Simulation summary

Crystal; Symmetry; System; Theory; Result
Y2NBi; P4/nmm; -; AM05; electronic DOS in a window of about ±0.2 eV centered on the Fermi energy 0.117 states/eV per atom
BaSrCu2As2; P-3m1; -; r2SCAN; electronic DOS in a window of about ±0.2 eV centered on the Fermi energy 0.096 states/eV per atom
TaVSn2; I4mm; -; AM05; "electronic DOS in a window of about ±0.2 eV centered on the Fermi energy 0.837 states/eV per atom; mean carrier speed at the Fermi energy 3.181 10⁵ m/s"
CoNi2; I4/mmm; +1% biaxial strain in the (001) plane; LDA; "electronic DOS in a window of about ±0.2 eV centered on the Fermi energy 1.052 states/eV per atom; mean carrier speed at the Fermi energy 3.232 10⁵ m/s; spin polarisation near the Fermi level -69.79 %; maximum spin magnetic moment on a single atom 1.778 μ_B"
Ti3Ru; Immm; -; PBEsol; "electronic DOS in a window of about ±0.2 eV centered on the Fermi energy 1.095 states/eV per atom; mean carrier speed at the Fermi energy 2.766 10⁵ m/s"
RuRh3; P63/mmc; -; HSE06; electronic DOS in a window of about ±0.2 eV centered on the Fermi energy 1.079 states/eV per atom
LaAuGa2; R-3m; +3% biaxial strain in the (0001) plane, other dimensions held; PBEsol; "electronic DOS in a window of about ±0.2 eV centered on the Fermi energy 0.472 states/eV per atom; mean carrier speed at the Fermi energy 5.393 10⁵ m/s; E_strained − E_unstrained 25.82 meV/atom; average in-plane normal stress (+ tensile, − compressive) 6.004 GPa"
Au4SnSb; P4/mmm; -; r2SCAN; electronic DOS in a window of about ±0.2 eV centered on the Fermi energy 0.299 states/eV per atom
ScPtNi2; P4/mmm; at 10 GPa; LDA; "electronic DOS in a window of about ±0.2 eV centered on the Fermi energy 1.065 states/eV per atom; mean carrier speed at the Fermi energy 2.373 10⁵ m/s; maximum spin magnetic moment on a single atom 0.036 μ_B"
MgCuO2; Cmme; +3% uniaxial strain along [010], other dimensions held; PBEsol; "electronic DOS in a window of about ±0.2 eV centered on the Fermi energy 0.259 states/eV per atom; E_strained − E_unstrained 7.553 meV/atom; stress along the uniaxial loading direction (positive for tension) 8.047 GPa"
ordered In0.5Al0.5Sn; P4/mmm; -; LDA; electronic DOS in a window of about ±0.2 eV centered on the Fermi energy 0.451 states/eV per atom
TiMoInC; P-6m2; -; BLYP; electronic DOS in a window of about ±0.2 eV centered on the Fermi energy 0.545 states/eV per atom
YZn2Ge; P4/mmm; +1.6% biaxial strain in the (001) plane; PBEsol; "electronic DOS in a window of about ±0.2 eV centered on the Fermi energy 0.294 states/eV per atom; mean carrier speed at the Fermi energy 8.844 10⁵ m/s; E_strained − E_unstrained 5.419 meV/atom; average in-plane normal stress (+ tensile, − compressive) 2.943 GPa"
Hf2Ni; I4/mcm; -; HSE12s; electronic DOS in a window of about ±0.2 eV centered on the Fermi energy 0.436 states/eV per atom
ordered Zr0.25Ti0.75Si; Cm; -1% uniaxial strain along [100]; WC; "electronic DOS in a window of about ±0.2 eV centered on the Fermi energy 0.389 states/eV per atom; E_strained − E_unstrained 0.823 meV/atom; stress along the uniaxial loading direction (positive for tension) -1.653 GPa"
YCu4Ag; F-43m; on the lattice of YPd4Ag; PBEsol; "electronic DOS in a window of about ±0.2 eV centered on the Fermi energy 0.663 states/eV per atom; unscreened plasma energy averaged over polarisation directions 3.765 eV; ⟨ρλ⟩ (orientational average) 13.73 10⁻¹⁶ Ω m²"